Simulation summary

Q: What does r²SCAN give for triclinic WO3 [P-1, No. 2]?
A: The average self-force constant of W is 747 N/m and the average self-force constant of O is 282 N/m.